First-principles data

| crystal | space group | theory | result |
|---|---|---|---|
| ordered In0.2Al0.8As0.4Sb0.6 | Cm, monoclinic | DFT-HSE06 | calculated Eg (direct) 1.563 eV |
| Ga2AlSbAs2 | Cm, monoclinic | DFT-HSE06 | calculated Eg (direct) 1.369 eV |
| ordered BeCdSe0.5Te1.5 | Fmm2, orthorhombic | DFT-r2SCAN | directional harmonic mean hole mass ⟨1/mh*⟩⁻¹ 0.292 mₑ; Hill-averaged shear modulus GH 23.74 GPa; Hill-averaged Young's modulus 61.84 GPa; Poisson's ratio (Hill) 0.302; longitudinal wave speed cL in a polycrystal 3.929 km s⁻¹ |
| Sr2TeCl2 | P-3m1 | PET-OMat-S (machine-learned potential) | cell volume per atom 32.8 Å3/atom |